Calculated properties

CsLiSnN2 (P-4m2) | GGA-PBEsol | computed band gap 0.54 eV
NiAl7 (I4/mmm), (001)-plane biaxial strain: +3.6% | MEAM (force field) (remark: without LO-TO splitting) | highest zone-center phonon frequency 374 cm-1